Simulation summary

H-terminated Si(100)-(2×1) with one H per dimer atom, reaction Si-H* + SiH3(NiPr2) → Si-NiPr2* + SiH4 (ligand's swap with surface hydrogen), 1.18 nm² cell / r2SCAN+rVV10 (remark: so low a frequency is only rough) / lower bound on the transition state's imaginary frequency 160 cm-1